First-principles data

1. AsFe2SbO6 (space group R3m): PBE (remark: not the ground state) ΔE_f -1.14 eV atom⁻¹
2. Hf₂ZrCN₂ (space group No. 164): TPSS (remark: doubtful: it includes the strain energy of another functional's geometry) ΔE_f -1.65 eV atom⁻¹
3. Ta₃VSe₁₀ (space group No. 8): PBE ΔE_f -0.31 eV atom⁻¹
4. BiSbSe₂Cl₂ (space group No. 11): PBE+D3(BJ) ΔE_f -0.65 eV atom⁻¹
5. Hf₃C₂ (space group No. 194): r2SCAN ΔE_f -0.87 eV atom⁻¹
6. YIn₂ (space group No. 129): SevenNet-0 (machine-learned potential) ΔE_f -0.40 eV atom⁻¹
7. IrNi7Ge2Si6 (space group Pm): PET-OMat-S (machine-learned potential) ΔE_f -0.45 eV atom⁻¹
8. V2MnSi (space group Fm-3m): PET-OMat-S (machine-learned potential) ΔE_f -0.25 eV atom⁻¹